We ran DD-PBE0 on HSE06 geometries on Mg on Si's site next to interstitial H in α-quartz SiO2 (P3221) (charge 0, spin 1/2, about C1 symmetry, nucleus: O with 1 Si at 1.62 Å and 1 Mg at 1.87 Å, 2.61 Å from the atom with the most spin) and found that its isotropic ¹⁷O hyperfine coupling a is -51.8 MHz, its axial ¹⁷O hyperfine coupling b (A∥ = a + 2b) is -74.8 MHz, its quadrupole coupling eQVzz/h of ¹⁷O is -7.59 MHz and its net spin on the atom (in its Voronoi cell) is 0.465 electrons.
When an aluminum atom occupying a hafnium lattice site complexed with a nitrogen atom occupying an oxygen lattice site in m-HfO2 (charge -1, spin 1/2, on the O site with 3 Hf at a mean 2.08 Å, about C1 symmetry, nucleus: O with 3 Hf at 2.03 to 2.14 Å, 2.95 Å from the atom with the most spin) is calculated with HSE06 (remark: this charge is never the stable one), the isotropic ¹⁷O hyperfine coupling a is -5.22 MHz, the axial ¹⁷O hyperfine coupling b (A∥ = a + 2b) is -3.55 MHz, the quadrupole coupling eQVzz/h of ¹⁷O is -0.65 MHz, the field-gradient asymmetry η is 0.79, the net spin on the atom (in its Voronoi cell) is 0.021 electrons and the net s spin on the atom (in its PAW sphere) is 0.001 electrons.